compound	system	theory	remark	highest zone-center phonon frequency [cm-1]
Ge2PBr	sheet, +1% biaxial strain in its plane	PBEsol	without LO-TO splitting	372